Computed values

Within DFT-r2SCAN, the Sr2ZrTiO6(100) surface (space group I4/m, tetragonal) (O termination above O and Sr2ZrTiO2, from the bulk band edges) is found to have a valence band maximum below the vacuum level of 6.33 eV.

Within DFT-HSE06, the (0001) surface of HgGa2Se2 (space group R-3m) (ending in Se over Ga, from the bulk band edges) is found to have a valence band maximum below the vacuum level of 5.58 eV.

the Cu2SiSe2S(100) surface (space group Cmc2_1, orthorhombic) (Se termination above Cu, from the bulk band edges) was studied in DFT-HSE06, where its valence band maximum below the vacuum level equals 5.42 eV.

Within DFT-r2SCAN, the BeSiAsP(001) surface (space group Cc, monoclinic) (half a plane of BeSi termination above AsP, from the bulk band edges) is found to have a valence band maximum below the vacuum level of 5.00 eV.

Within r²SCAN+U, the Ni2Te3O8(100) surface (space group C2/c, monoclinic) (half a plane of O termination above half a plane of Te, half a plane of O and O, from the bulk band edges) is found to have a valence band maximum below the vacuum level of 5.80 eV.

Within DFT-r2SCAN, the ordered In1.5Ga0.5O3(10-11) surface (space group R-3, rhombohedral) (half a plane of Ga termination above O, from the bulk band edges) is found to have a valence band maximum below the vacuum level of 7.05 eV.

The (11-20) surface of Li2MoO4 (space group R-3) (ending in O over 2 O, from the bulk band edges) was studied in DFT-r2SCAN, where its valence band maximum below the vacuum level equals 8.64 eV.

The (10-14) surface of LiRuF6 (space group R-3) (ending in F over F, from the bulk band edges) was studied in DFT-r2SCAN, where its valence band maximum below the vacuum level equals 9.19 eV.

the Li5TaO5(110) surface (space group C2/m, monoclinic) (half a plane of O termination above Li, from the bulk band edges) was studied in DFT-r2SCAN, where its valence band maximum below the vacuum level equals 5.99 eV.

Within DFT-HSE06, the (100) surface of Ge4TeSe3 (space group Pmn21) (ending in Ge2Se2 over Ge2TeSe, from the bulk band edges) is found to have a valence band maximum below the vacuum level of 4.59 eV.

Within DFT-HSE06, the TiS3(10-1) surface (space group P2_1/m, monoclinic) (S termination above 2 S, from the bulk band edges) is found to have a valence band maximum below the vacuum level of 5.71 eV.

The (110) surface of CaPd3Ti4O12 (space group Im-3) (ending in 2 O over O, from the bulk band edges) was studied in DFT-r2SCAN, where its valence band maximum below the vacuum level equals 5.91 eV.

Within r²SCAN+rVV10, the orthorhombic inverse perovskite Sr3SiO(010) surface (half a plane of Sr termination above SrSi, from the bulk band edges) is found to have a valence band maximum below the vacuum level of 2.33 eV.

the CdGaSbS(01-18) surface (space group R3m, rhombohedral) (CdS termination above GaSb, from the bulk band edges) was studied in DFT-HSE06, where its valence band maximum below the vacuum level equals 5.16 eV.

Within DFT-HSE06, the HfTi2Pt4Sb4(110) surface (space group I-42m, tetragonal) (Pt termination above Ti2Sb2, from the bulk band edges) is found to have a valence band maximum below the vacuum level of 4.84 eV.

the beta-Mg2SiO4(010) surface (half a plane of Mg termination above O, from the bulk band edges) was studied in DFT-HSE06, where its valence band maximum below the vacuum level equals 6.69 eV.

Within DFT-HSE06, the K(NH3)2NH2(100) surface (space group C222_1, orthorhombic) (2 H termination above 2 H, N, 2 H, 2 N, 2 H and 2 K, from the bulk band edges) is found to have a valence band maximum below the vacuum level of 5.09 eV.

Within DFT-r2SCAN, the Ba3Ho4O9(0001) surface (space group R32, rhombohedral) (Ho termination above 3 O, from the bulk band edges) (remark: 4f levels left out) is found to have a valence band maximum below the vacuum level of 2.21 eV.

The (110) surface of AlF3 (space group P4/mbm) (ending in 2 F (out of 3 F) over F (out of 3 F) and Al2F2, from the bulk band edges) was studied in DFT-HSE06, where its valence band maximum below the vacuum level equals 14.39 eV.

The (001) surface of perovskite CuSeO3 (space group Pnma) (ending in O over 2 O, from the bulk band edges) was studied in DFT-HSE06, where its valence band maximum below the vacuum level equals 6.98 eV.

the Rb2Gd4Cu4S9(001) surface (space group C2/m, monoclinic) (S termination above Gd, from the bulk band edges) was studied in DFT-r2SCAN, where its valence band maximum below the vacuum level equals 4.22 eV.

Within DFT-r2SCAN, the Sc2S3(10-1) surface (space group C2/m, monoclinic) (Sc2S3 termination above Sc2S3, from the bulk band edges) is found to have a valence band maximum below the vacuum level of 5.79 eV.

Within DFT-HSE06, the CdSiN2(100) surface (space group Pna2_1, orthorhombic) (N termination above CdSi, from the bulk band edges) is found to have a valence band maximum below the vacuum level of 5.97 eV.

Within DFT-r2SCAN, the Y2AgCuO4(10-11) surface (space group P-6m2, hexagonal) (half a plane of Y termination above O, from the bulk band edges) is found to have a valence band maximum below the vacuum level of 3.25 eV.

the PtP2S6(001) surface (space group C2, monoclinic) (3 S termination above P, from the bulk band edges) was studied in DFT-HSE06, where its valence band maximum below the vacuum level equals 6.74 eV.

the ordered Mg0.75Zn0.25O(241) surface (space group Cmmm, orthorhombic) (Mg3ZnO4 termination above Mg3ZnO4, from the bulk band edges) was studied in DFT-r2SCAN, where its valence band maximum below the vacuum level equals 5.65 eV.

the VSiF6(01-12) surface (space group R-3, rhombohedral) (F termination above 2 F, from the bulk band edges) was studied in r²SCAN+U, where its valence band maximum below the vacuum level equals 5.79 eV.

Within DFT-r2SCAN, the (001) surface of yavapaiite-type BaGe(PO4)2 (space group C2/m) (ending in half a plane of Ba over O, from the bulk band edges) is found to have a valence band maximum below the vacuum level of 4.14 eV.

Within DFT-HSE06, the Ba3In2P4(101) surface (space group C2/c, monoclinic) (In termination above P, from the bulk band edges) is found to have a valence band maximum below the vacuum level of 3.78 eV.

Within DFT-HSE06, the Al2(HPO3)3(10-10) surface (space group P6_3/m, hexagonal) (H termination above P, from the bulk band edges) is found to have a valence band maximum below the vacuum level of 8.20 eV.

Within r²SCAN+U, the MgFe2O4(001) surface (space group Cmcm, orthorhombic) (MgO termination above O, from the bulk band edges) is found to have a valence band maximum below the vacuum level of 6.42 eV.

the LiTa3O8(10-1) surface (space group P2_1/c, monoclinic) (O termination above 2 O and O, from the bulk band edges) was studied in DFT-r2SCAN, where its valence band maximum below the vacuum level equals 9.19 eV.